Computed values

cadmium copper indium sulfide (Cd₂CuInS₄) (I-42m, #121) was studied in r²SCAN, where its effective mass of electrons equals 0.11 mₑ. Within LDA, Ag₂HgZrS₂TeSe (P1, #1) (remark: doubtful) is found to have an effective mass of electrons of 0.73 mₑ. Within LDA, yttrium lutetium oxide (Y₃LuO₆) (P3m1, #156) is found to have an effective mass of electrons of 0.79 mₑ. TlLiCd3O4 (Cm) was studied in LDA, where its effective mass of electrons equals 0.55 mₑ. Within LDA+SOC, hafnium ruthenium iodide (HfRuI₆) (P-31m, #162) is found to have an effective mass of electrons of 1.14 mₑ. Within AK13, ZrGe2N4 (R3m) is found to have an effective mass of electrons of 0.17 mₑ. ScGeSe₃ (R-3, #148) was studied in HSE06+D3(BJ), where its effective mass of electrons equals 0.72 mₑ. NaLiZnPbSe₄ (Pc, #7) was studied in HSE, where its effective mass of electrons equals 0.30 mₑ.